Calculated properties

1. monoclinic Au4Ga2Na (space group P21/c, monoclinic), (010) facet: r2SCAN γ_surf 0.65 J m⁻²
2. monoclinic Fe13Ge2 (space group C2/m, monoclinic), (20-1) facet: r2SCAN γ_surf 2.10 J m⁻²